Simulation summary

MoTa3Se8 in Imm2, orthorhombic, -1% strain applied along the [100] axis; r²SCAN+D3(BJ); largest Mo–ligand distance in the first coordination shell: 2.558 Å; mean ε_trans: 0.197 %
CaIrO3 in P6322; r2SCAN meta-GGA; a-axis lattice constant: 5.481 Å; lattice constant c: 5.192 Å; ρ: 6.892 g cm⁻³; mean nearest-neighbour (NN) spacing: 2.092 Å; minimum first-shell coordination distance d_min of Ir: 2.023 Å; largest Ir–ligand distance in the first coordination shell: 2.023 Å
ZnFe2Ti in P4/mmm, tetragonal; r²SCAN+SOC (remark: doubtful); density of states N(E) averaged over approximately EF ± 0.2 eV: 0.667 states/eV per atom; maximum site-projected spin moment: 2.379 μ_B; maximum absolute local orbital moment: 0.052 μ_B
CoIrSc2 in P4/mmm, tetragonal; BLYP (remark: doubtful: it includes the strain energy of another functional's geometry); heat of formation: -0.80 eV per atom